{"formula": "HgZn7SeTe7", "sg": "Pm", "case": "neutral Zn vacancy (site 2 of 7), 32-atom cell, from the pure elements", "xc": "LDA", "defect formation enthalpy ΔHf [eV]": 2.0}
{"formula": "Y2ScAu", "sg": "Imm2", "xc": "r2SCAN", "electronic density of states near the Fermi level (within about 0.2 eV) [states/eV per atom]": 0.852, "mean Fermi velocity ⟨vF⟩ [10⁵ m/s]": 3.070}